DFT results

According to r2SCAN meta-GGA, a (201) slab of ScRuB2 (space group Pnma, #62) has a surface energy of 2.54 J/m^2.